crystal  system  functional  remark  result
amorphous Ga-Zn oxide (Ga:Zn = 1:1)  O atom (bonded to 2 Ga and 1 Zn at 1.83 to 1.97 Å), defect-free, quenched sample 5  HSE06 on r2SCAN geometries  such values missed their lab check; a learned potential made the glass  ¹⁷O quadrupole coupling constant (C_Q) 5.52 MHz
amorphous SiO2 with a surface fluorine density of 4.1 nm⁻²  surface O atom (bonded to 2 Si, and to Hf of the adsorbate; 2.0 Å below the adsorbate-free surface's top heavy atom; one of 2 alike) beside intact adsorbed HfF4, coverage 0.69 per nm²  HSE06 ΔSCF on r2SCAN+rVV10 geometries  its lab check passed, but had no case like this; one small patch, and a learned potential made the glass; the surface is metastable, as it has a lower form  O 1s binding energy (referenced to the vacuum level of the adsorbate-free surface, calibrated to one measured line) 539.21 eV; O 1s CLS relative to the substrate component 0.41 eV
4H-SiC (P63mc) with Zn on 6.25% of the Si sites (3.0×10²¹ cm⁻³)  periodic array of neutral dopants, site beside 4 C (hexagonal), at the undoped r2SCAN lattice, site symmetry 3m, no spin-orbit coupling  TASK on r2SCAN geometries  not checked against measurements; another form is close in energy, and other methods may prefer it; its carriers are neither clearly free nor bound  doping-induced conduction band edge shift (aligned at the host cores) 0.297 eV; retained spectral weight at the conduction band minimum (CBM) 92 %; percentage contribution of zinc to the conduction band minimum (CBM) 2.5 %; spin splitting at the bottom of the conduction band (E_minority − E_majority) 0.013 eV
c-BN  Zn at an interstitial site, neutral  HSE06 (partly with r2SCAN force constants) + T-matrix  not checked against measurements; from a small supercell, whose images affect the defect strongly  lowest-lying phonon scattering resonance frequency, phase-shift derived, sharp or broad 5.7 THz